MnFeHfSi2 (I-4m2) by PET-OMat-S (machine-learned potential) → single-crystal elastic constant C44 88.64 GPa, Voigt-Reuss-Hill Poisson ratio ν_VRH 0.310, polycrystalline longitudinal sound velocity 5.734 km/s, transverse elastic wave velocity in the polycrystal 3.007 km/s, elastic Debye temperature θD 415.8 K
trigonal SnMgPbS3 (P3m1) by PET-OMAD-S (machine-learned potential) → single-crystal elastic constant C44 40.48 GPa, Voigt-Reuss-Hill Poisson ratio ν_VRH 0.313, polycrystalline longitudinal sound velocity 4.168 km/s, transverse elastic wave velocity in the polycrystal 2.173 km/s, elastic Debye temperature θD 257.5 K
trigonal MgP2O6 (P-31m), using the MgAs2O6 cell parameters by MACE-MPA-0 (machine-learned potential) → single-crystal elastic constant C44 38.61 GPa, Voigt-Reuss-Hill Poisson ratio ν_VRH 0.167, polycrystalline longitudinal sound velocity 6.766 km/s, transverse elastic wave velocity in the polycrystal 4.279 km/s, elastic Debye temperature θD 639.6 K
ScAl2CNO (R-3m) by MACE-MPA-0 (machine-learned potential) → single-crystal elastic constant C44 113.7 GPa, Voigt-Reuss-Hill Poisson ratio ν_VRH 0.236, polycrystalline longitudinal sound velocity 9.942 km/s, transverse elastic wave velocity in the polycrystal 5.845 km/s, elastic Debye temperature θD 860.3 K
trigonal Al6N4PAs (P3m1) by SevenNet-0 (machine-learned potential) (remark: doubtful: it relaxed to a cell whose proportions differ from the given one's by over 8%) → single-crystal elastic constant C44 42.79 GPa, Voigt-Reuss-Hill Poisson ratio ν_VRH 0.327, HV (empirical estimate) 7.384 GPa, polycrystalline longitudinal sound velocity 7.504 km/s, transverse elastic wave velocity in the polycrystal 3.802 km/s, elastic Debye temperature θD 536.3 K
Mo8Pd (I4/mmm) by SevenNet-0 (machine-learned potential) → single-crystal elastic constant C44 37.57 GPa, Voigt-Reuss-Hill Poisson ratio ν_VRH 0.433, polycrystalline longitudinal sound velocity 5.264 km/s, transverse elastic wave velocity in the polycrystal 1.803 km/s, elastic Debye temperature θD 243.2 K
tetragonal AlAuSc2 (P4/mmm), using the Sc2AuIn cell parameters by PET-MAD-S 1.6 (machine-learned potential) → single-crystal elastic constant C44 46.14 GPa, Voigt-Reuss-Hill Poisson ratio ν_VRH 0.282, polycrystalline longitudinal sound velocity 4.192 km/s, transverse elastic wave velocity in the polycrystal 2.309 km/s, elastic Debye temperature θD 277.9 K
Mg2CuAlTe4 (I-42m) by PET-OMat-S (machine-learned potential) → single-crystal elastic constant C44 22.29 GPa, Voigt-Reuss-Hill Poisson ratio ν_VRH 0.317, polycrystalline longitudinal sound velocity 3.818 km/s, transverse elastic wave velocity in the polycrystal 1.978 km/s, elastic Debye temperature θD 209.5 K